First-principles data

The reaction [C3H7O]* + Ru(tmm)(CO)3 → [C3H7O]Ru(tmm)(CO)2* + CO (Ru(tmm)(CO)3 = tricarbonyl(trimethylenemethane)ruthenium) at a full inhibitor layer of isopropanol (bound by iPrOH → C3H7O* + ½ H2; 5.0 per nm²), less one molecule per cell, on clean TiN (100) facet (supercell area of 1.78 nm²) was studied in optB88-vdW//r2SCAN+rVV10 (remark: not checked against measurements; from a constrained structure, not a true saddle; other bonds change too), where its saddle-point energy relative to the isolated reactants equals 3.06 eV.

Within optB88-vdW//r2SCAN+rVV10, the reaction Hf(MeCp)2Me(OMe) → Hf(MeCp)2Me* + OMe* (Hf(MeCp)2Me(OMe) = methoxo(methyl)bis(methylcyclopentadienyl)hafnium) on clean C54-TiSi$_{2}$(001) surface (supercell area of 1.57 nm²) (remark: r2SCAN+rVV10 missed its lab check on barriers; the saddle may be that of another motion; the slab has a lower form) is found to have a saddle-point energy relative to the isolated reactants of -1.57 eV and a highest barrier measured from an on-path minimum of 0.77 eV.

The reaction [C6H6N]* + Hf(NO3)4 → NO3* + [C6H6N]Hf(NO3)3 at a full inhibitor layer of aniline (bound by aniline + OH* → C6H6N* + H2O; 4.2 per nm²) on amorphous HfO2 with 6.7 OH per nm² (1.19 nm² cell) was studied in HSE06-D3(BJ)//r2SCAN+rVV10 (remark: not checked against measurements; from a constrained structure, not a true saddle; one patch of a glass that a learned potential made; the true top may be higher), where its saddle-point energy relative to the isolated reactants equals 1.18 eV.

The reaction C8H18O3P* + H2O → OctPO3H2 + OH* at a full inhibitor layer of octylphosphonic acid (bound by OctPO3H2 → PC8H18O3* + ½ H2; 5.4 per nm²) on bare Cu(111) (1.48 nm² cell) was studied in optB88-vdW//r2SCAN+rVV10 (remark: r2SCAN+rVV10 missed its lab check on layers' densities and losses; a higher saddle may lie on the way; an unconfirmed saddle; other bonds change too), where its saddle-point energy relative to the isolated reactants equals 0.55 eV.